Simulation summary

compound & symmetry & case & theory & remark & result \\
\hline
NbHf$_4$C$_2$N$_3$ & Cm & H-for-C substitution (site 1 of 2), 1 of 6 replaced & r2SCAN+SOC & - & density of states N(E) averaged over approximately E$_F$ ± 0.4 eV 0.289 states/eV per atom \\
SnTi$_3$ & Pm$\bar{3}$m & - & r²SCAN & - & density of states N(E) averaged over approximately E$_F$ ± 0.4 eV 1.346 states/eV per atom \\
ZnRhIrTa & I$\bar{4}$m2 & - & r2SCAN+SOC & - & density of states N(E) averaged over approximately E$_F$ ± 0.4 eV 0.282 states/eV per atom \\
Fe13Ge3 & Pm-3m & - & BLYP & - & density of states N(E) averaged over approximately E$_F$ ± 0.4 eV 0.879 states/eV per atom; degree of spin polarisation around E$_F$ -30.70 %; maximum local spin moment 2.568 μ_B \\
BiCa$_2$O$_4$ & I4$_1$/amd & Mo-for-Bi substitution, 1 of 4 replaced & r²SCAN & doubtful & density of states N(E) averaged over approximately E$_F$ ± 0.4 eV 0.148 states/eV per atom; M$_{tot}$ per cell 1 μ_B \\
BiPd$_6$Y & P4/mmm & - & GGA-PBEsol & - & density of states N(E) averaged over approximately E$_F$ ± 0.4 eV 0.408 states/eV per atom \\
AlRh$_9$V$_2$ & P4/mmm & neutral vacant vanadium site, 48 atoms/cell & r²SCAN & - & density of states N(E) averaged over approximately E$_F$ ± 0.4 eV 0.847 states/eV per atom \\
Sr3Ta4O12 & Im-3 & Ca substituting for Sr, 1 in 6 & HSE & - & density of states N(E) averaged over approximately E$_F$ ± 0.4 eV 0.142 states/eV per atom \\
WNbS$_4$ & P1 & neutral vacant Nb site, 36 atoms/cell & rVV10 & - & density of states N(E) averaged over approximately E$_F$ ± 0.4 eV 0.543 states/eV per atom \\
Ta$_3$Si$_2$ & P4/mbm & - & AM05 & - & density of states N(E) averaged over approximately E$_F$ ± 0.4 eV 0.538 states/eV per atom \\
NiLa$_2$N$_2$ & I4/mmm & C-for-N substitution, 1 of 10 replaced & r2SCAN+rVV10 & doubtful: the average over energy may be far from the value at the Fermi level itself, and can even change the other way & density of states N(E) averaged over approximately E$_F$ ± 0.4 eV 0.466 states/eV per atom \\
Ti$_4$HfC$_5$ & I4/m & neutral vacant Hf site, 40 atoms/cell & HSE & - & density of states N(E) averaged over approximately E$_F$ ± 0.4 eV 0.162 states/eV per atom \\